First-principles data

formula & case & functional & remark & result \\
\hline
CH3N(CH2)CHC(CH2)O(ads) → CH3NCHC(CH2)O(ads) + CH2(ads) on δ-Ni2Si(100) with Ni termination, axes b < a < c & - & rev-vdW-DF2 & not checked against measurements & reaction energy E_rxn, non-interacting separate adsorbates -0.12 eV \\
CH3C(O)O + O → CH2C(O)O + OH reaction with all species adsorbed on Ir(211) & - & rev-vdW-DF2 & not checked against measurements & reaction energy E_rxn, non-interacting separate adsorbates 0.56 eV \\
amorphous TiO2 with 4.1 OH per nm² & reaction O-H* + Ru(dmbd)(CO)3 → O-Ru(CO)3(dmbd·H)* (Ru(dmbd)(CO)3 = tricarbonyl(2,3-dimethylbutadiene)ruthenium), 1.46 nm² cell & rev-vdW-DF2//r2SCAN+rVV10 & not checked against measurements; one patch of a glass that a learned potential made & energy of the adsorbed products relative to the separated reactants -0.48 eV \\
amorphous SiO2 surface bearing 4.1 OH groups per nm² & reaction AcOH → OAc* + H* (by O-H scission, opening one of the surface's Si-O bonds; AcOH = acetic acid), 1.45 nm² surface unit cell & HSE06-D3(BJ)//r2SCAN+rVV10 & not checked against measurements; one patch of a glass that a learned potential made; the slab has a lower form & energy of the adsorbed products relative to the separated reactants -0.85 eV \\
reaction TiCl4* + Si* → TiCl3* + SiCl* on Si-terminated TiSi(210) (axes b < c < a) & - & r2SCAN+rVV10//rev-vdW-DF2 & this method puts whole depositions too far uphill & reaction energy E_rxn, non-interacting separate adsorbates 0.18 eV \\
dimerized Si(100)-(2×1) surface saturated with one H atom per dimer atom & reaction Si-H* + Ru(chd)(CO)3 → Si-Ru(CO)3(chd·H)* (Ru(chd)(CO)3 = tricarbonyl(1,3-cyclohexadiene)ruthenium), 1.18 nm² surface unit cell & optB88-vdW//r2SCAN+rVV10 & not checked against measurements & energy of the adsorbed products relative to the separated reactants -0.27 eV \\
CHCHCHO + O → CHCHCO + OH reaction with all species adsorbed on Cu(111) & - & rev-vdW-DF2 & not checked against measurements & reaction energy E_rxn, non-interacting separate adsorbates -0.07 eV \\
ligand dissociation step Al(CH3CH(CH2)CH3)F2_ads → AlF2_ads + CH3CH(CH2)CH3_ads on the Al-terminated RuAl(100) slab & - & RPBE//rev-vdW-DF2 & this method puts whole depositions too far uphill & reaction energy E_rxn, non-interacting separate adsorbates 0.77 eV \\
surface reaction CHCHCHCHC_ads → CHCHCHC_ads + CH_ads over Ru(0001) & - & optB88-vdW//rev-vdW-DF2 & not checked against measurements & reaction energy E_rxn, non-interacting separate adsorbates -0.11 eV \\
amorphous HfO2 surface bearing 6.7 OH groups per nm² & reaction [I]* + HfCp(NMe2)3 → NMe2* + [I]Hf(C5H5)(NMe2)2 (HfCp(NMe2)3 = (cyclopentadienyl)tris(dimethylamido)hafnium) at a full inhibitor layer of iodoethane (bound by EtI → C2H5* + I*; 1.7 per nm²), less one molecule per cell,, 1.19 nm² surface unit cell & rev-vdW-DF2//r2SCAN+rVV10 & not checked against measurements; one patch of a glass that a learned potential made; other bonds change too & reaction energy from the separated reactants to the separated products -0.65 eV \\
surface reaction Ni(CO)3(a) → Ni(CO)2(a) + CO(a) on NiSi(010) terminated by both Ni and Si atoms (cell with b < a < c) & - & optB88-vdW//rev-vdW-DF2 & this method puts whole depositions too far uphill & reaction energy E_rxn, non-interacting separate adsorbates -0.33 eV \\
dissociation of adsorbed HCN into CN* and H* on Si-terminated Mo3Si(110) & - & r2SCAN+rVV10//rev-vdW-DF2 & not checked against measurements & reaction energy E_rxn, non-interacting separate adsorbates 0.73 eV \\
surface reaction Ta(NH2)Br5(ads) → Ta(HBr)(NH)Br4(ads) on N-terminated ε-TaN(10-11) & - & RPBE//rev-vdW-DF2 & this method puts whole depositions too far uphill & reaction energy E_rxn, non-interacting separate adsorbates 1.51 eV \\
bare TiN(100) surface & reaction GaMe3 → C3H8Ga* + H* (by C-H scission, on the surface's metal atoms; GaMe3 = trimethylgallium), 1.16 nm² surface unit cell & RPBE//r2SCAN+rVV10 & not checked against measurements & energy of the adsorbed products relative to the separated reactants 1.31 eV \\
surface reaction AlCl2_ads → AlCl_ads + Cl_ads on single-crystal Rh(111) & - & rev-vdW-DF2 & this method puts whole depositions too far uphill & reaction energy E_rxn, non-interacting separate adsorbates -0.22 eV \\
the reaction Al(CH3)2Cl* → Al(CH3)Cl* + CH3* on Al-terminated γ-TiAl(110) & - & rev-vdW-DF2 & this method puts whole depositions too far uphill & reaction energy E_rxn, non-interacting separate adsorbates 0.01 eV \\
(CH3)3CNH* → (CH3)3CN* + H* on the Si-terminated (10-11) surface of hexagonal MoSi2 & - & optB88-vdW//rev-vdW-DF2 & not checked against measurements & reaction energy E_rxn, non-interacting separate adsorbates -0.04 eV \\
hydrogenated amorphous silicon carbonitride (a-SiCN:H, 39 at.% H, Si36N22C28H54 cell) & reaction Si-N + H2O → Si-OH + H-N of one molecule with one Si-N bond, one site selected as typical, initial bond length 1.77 Å, attacked Si linked to 1 N and 3 C, leaving-group N to 3 Si at 113° and 119° to the bond being broken & PBE0-D3(BJ) on r2SCAN+rVV10 geometries & the same calculation in r2SCAN+rVV10 missed its lab check on reaction energies; the glass is a bond-switching model & energy of the product minus that of the free molecule plus the empty glass 0.45 eV \\
Si0.5Ge0.5(001)-(2×1) at the Si in-plane lattice parameter (ε = −2.0%), otherwise clean & reaction SiH3* → SiH2* + H* (decomposition of an adsorbed fragment; the group's H moves to a surface Si atom that is three or more bonds from its site, and its Si atom bonds to a surface Ge atom that is two bonds from its site) at the two atoms of one dimer (Si-SiH3 and Si-H), surface cell area 2.36 nm² & r2SCAN+rVV10 & not checked against measurements; one random arrangement of the alloy; the reference surface relaxed to a lower form & ΔE_r (product at best site found) -0.63 eV \\
a-SiC:H (42 at.% H, Si40C44H60) & reaction Si-H + NH3 → Si-NH2 + H2 of one molecule with one Si-H bond, at one 1.48 Å bond picked as typical, with the attacked Si bonded to 1 H, 1 C and 2 Si, and the leaving H to 1 Si & r2SCAN+rVV10 & this method missed its lab check on reaction energies; the glass is a bond-switching model & overall reaction energy from the separated molecule and glass to the reacted glass and gaseous by-product (negative if exothermic) 0.28 eV \\
surface step SiHOH(ads) → SiOH(ads) + H(ads) on CsCl-structured RuSi(110) with mixed Ru/Si termination & - & optB88-vdW//rev-vdW-DF2 & not checked against measurements & reaction energy E_rxn, non-interacting separate adsorbates -0.08 eV \\
reaction W((CH3)3CN)2(N(CH3)2)2* + O* → W(CH3C(CH2)(CH3)N)((CH3)3CN)(N(CH3)2)2* + OH* on W(110) & - & r2SCAN+rVV10//rev-vdW-DF2 & this method puts whole depositions too far uphill & reaction energy E_rxn, non-interacting separate adsorbates 0.60 eV \\
hexagonal La2O3(0001) hydroxylated to 10.0 OH/nm² & reaction O-H* + O-HfCl3* → (O)2HfCl2* + HCl (later ligand exchange; following O-H* + HfCl4 → O-HfCl3* + HCl; the grafted Hf is bonded to one O and two OH of the surface), surface cell area 1.20 nm² & RPBE//r2SCAN+rVV10 & not checked against measurements & reaction energy ΔE_r to the isolated products 1.32 eV; reaction energy to infinitely separated products (best site among those sampled) 1.18 eV; reaction energy, final state = products on the surface before desorption 1.24 eV; energy needed to release the adsorbed product into the gas phase 0.07 eV \\
amorphous Si3N4 with 4.3 NH2 and 4.3 NH per nm², carrying the product of RuO4 → RuO4* (with new covalent bonds) & reaction RuO2(μ-O)2* + H2 → RuHO(OH)(μ-O)2*, 1.16 nm² surface unit cell & optB88-vdW//r2SCAN+rVV10 & not checked against measurements; its edge-sharing tetrahedra may be unusually reactive; one patch of a glass that a learned potential made; the precursor's own reaction is doubtful; the slab has a lower form & adsorbed-product state energy with respect to the isolated reactants (with annealing of the surface) -0.22 eV \\
Mo(110) with 8.0×10¹⁴ cm⁻² F adsorbed on the terrace & etch step *MoF4 + *F → MoF5(g) (the Mo is an adatom, and takes F from the terrace), surface unit cell of 1.12 nm² & rev-vdW-DF2//r2SCAN+rVV10 & not checked against measurements; its electronic state is in doubt & reaction energy to the adsorbed product in its lowest form found 0.34 eV \\
cyclo[C(CH)CCHCHCH](ads) → CHCCHCHCHC(ads) on Pt(111) & - & RPBE//rev-vdW-DF2 & not checked against measurements & reaction energy E_rxn, non-interacting separate adsorbates -0.69 eV \\
a-SiOₓ (x = 1.5, Si44O66 model) & reaction Si-O + HF → Si-F + H-O of one molecule with one Si-O bond, single 1.66 Å Si-O bond singled out for a low TS, attacked Si center bearing 3 O and 1 Si, outgoing O attached to 2 Si with its other bond 121° from the one that breaks & r2SCAN+rVV10 & this method missed its lab check on reaction energies; the glass is a bond-switching model & energy of the product minus that of the free molecule plus the empty glass -0.43 eV \\
elementary step H2* + I* → HI* + H* on Al3Sc(111) with mixed Al/Sc termination & - & r2SCAN+rVV10//rev-vdW-DF2 & not checked against measurements & reaction energy E_rxn, non-interacting separate adsorbates 1.27 eV \\
diamond(111), with one H on each top C atom & reaction C-H* + MoO2Cl2 → C-MoO2Cl* + HCl (ligand exchange on a hydrogen-ended surface), surface cell area 0.88 nm² & HSE06-D3(BJ)//r2SCAN+rVV10 & not checked against measurements & reaction energy from separated reactants to separated products 1.40 eV; reaction energy ΔE, separated reactants → adsorbed products (before desorption) 1.07 eV; energy needed to release the adsorbed product into the gas phase 0.33 eV \\
the reaction cyclo[CH2CH2CHCHCH]* → CpH* + H* on Al/Rh-terminated RhAl(110) & - & r2SCAN+rVV10//rev-vdW-DF2 & not checked against measurements & reaction energy E_rxn, non-interacting separate adsorbates -0.53 eV \\
amorphous Al2O3 with 7.2 OH per nm² & reaction Ru(dmbd)(CO)3 → Ru(dmbd)(CO)2* + CO (Ru(dmbd)(CO)3 = tricarbonyl(2,3-dimethylbutadiene)ruthenium), 1.11 nm² cell & ωB97M-V//r2SCAN+rVV10 & not checked against measurements; one patch of a glass that a learned potential made; the slab has a lower form & energy of the adsorbed products relative to the separated reactants -0.17 eV; reaction energy from the separated reactants to the separated products 0.05 eV; energy cost of desorbing the volatile by-product 0.22 eV \\
dissociation of adsorbed MoOCl into MoCl* and O* on Si-terminated Mo5Si3(110) & - & r2SCAN+rVV10//rev-vdW-DF2 & this method puts whole depositions too far uphill & reaction energy E_rxn, non-interacting separate adsorbates -0.35 eV \\